{"formula": "tetragonal Ni3Fe", "sg": "P4/mmm", "xc": "r²SCAN", "density of states within about 0.2 eV of the Fermi level [states/eV per atom]": 0.993, "mean Fermi velocity [10⁵ m/s]": 3.159, "spin polarisation near the Fermi level [%]": -70.26, "largest spin moment on one atom [μB]": 2.968, "experiment": "Ni3Fe (Cu3Au type, Pm-3m): ordered moment 2.99 μB (for Fe, ordered state)"}
{"formula": "Nb10MoW", "sg": "C2/m", "xc": "HSE", "theoretical band gap [eV]": 0.00}
{"formula": "trigonal MgYCuP2", "sg": "P3m1", "xc": "PET-OMat-S (machine-learned potential)", "energy of formation [eV per atom]": -0.92}
{"formula": "CsCdBiBr6", "sg": "P312", "xc": "HSE", "theoretical smallest direct gap [eV]": 4.448}
{"formula": "Ba2SnBi2", "sg": "Cmc21", "case": "(100) surface, 9.4 Å film", "xc": "HSE", "surface energy [J/m²]": 0.45}
{"formula": "hexagonal La6IrSn2 (10-10)", "sg": "P-62m", "case": "7.3 Å film", "xc": "HSE", "theoretical band gap [eV]": 0.00}
{"formula": "rhombohedral Ba2CaBiO6", "sg": "R-3", "case": "sodium replacing calcium (Na_Ca), 1 in 4", "xc": "vdW-DF2", "remark": "doubtful: it includes the strain energy of another functional's geometry", "substitution energy [eV]": 4.99}
{"formula": "orthorhombic Pb5CdS3Se3", "sg": "Pmm2", "case": "neutral lead vacancy defect (v_Pb) (site 4 of 5), 24-atom cell, from the pure elements", "xc": "r²SCAN", "defect formation energy [eV]": 2.45}
{"formula": "VWSn", "sg": "I4/mmm", "case": "(101) surface, 12.5 Å film", "xc": "GGA-PBEsol", "surface energy [J/m²]": 2.24}
{"formula": "monoclinic Zr2FeSi2 (010)", "sg": "C2/m", "case": "3.9 Å film", "xc": "SG4", "surface energy [J/m²]": 2.66}
{"formula": "PtPd5Ag4", "sg": "P4/mmm", "case": "(110) surface, 5.9 Å film", "xc": "HSE12s", "density of states within about 0.2 eV of the Fermi level [states/eV per atom]": 0.462}
{"formula": "Li3PdGa2Al3", "sg": "P-62m", "xc": "AM05", "density of states within about 0.4 eV of the Fermi level [states/eV per atom]": 0.294}